Computed values

ordered Cd₀.₂₅Mg₀.₅Zn₀.₂₅Te [Pmm2]; MS1; formation enthalpy: -0.70 eV per atom
CBr₃F [Pnma]; PET-MAD-S 1.6+D3(BJ) (machine-learned potential); formation enthalpy: -0.50 eV per atom
In₄CdSb₄S [R3m]; PET-OMat-S (machine-learned potential); formation enthalpy: -0.19 eV per atom
La-Au-Al compound La₂Au₆Al [P3̄m1]; HSE06 hybrid DFT; formation enthalpy: -0.69 eV per atom
SrPt₂As (strontium platinum arsenide) [I4̄2d]; PET-OMat-S (machine-learned potential); formation enthalpy: -0.68 eV per atom
HZn2PSe5 [P-1]; r2SCAN meta-GGA; formation enthalpy: -0.35 eV per atom
Cs₃NbO₈ (cesium niobium oxide) [I4̄2m]; r2SCAN meta-GGA; formation enthalpy: -1.54 eV per atom
Sc₆MoO₁₂ (scandium molybdenum oxide) [R3̄]; WC (remark: doubtful: it includes the strain energy of another functional's geometry); formation enthalpy: -3.42 eV per atom
ordered Ba₀.₅Sr₀.₅AuSF [P4mm]; PET-MAD-S 1.6 (machine-learned potential); formation enthalpy: -2.13 eV per atom
ordered In₀.₅Al₀.₅Sb [P6₃mc]; rev-vdW-DF2; formation enthalpy: 0.04 eV per atom
AgScKFrCl₆ [F4̄3m]; GGA-PBEsol; formation enthalpy: -1.79 eV per atom
V-Cu compound VCu₅ [Cmmm]; MACE-MPA-0 (machine-learned potential); formation enthalpy: 0.13 eV per atom